Simulation summary

In2AlAs2Sb(100) surface (space group Imm2), 4.3 Å slab | r²SCAN | ionization energy: 5.3 eV